Formula	Space group	Functional	Heat of formation [eV atom⁻¹]
orthorhombic TiW5	Cmmm	r2SCAN+D4	-0.04
monoclinic Ge2NiZr2	C2/m	DFT (r2SCAN)	-0.84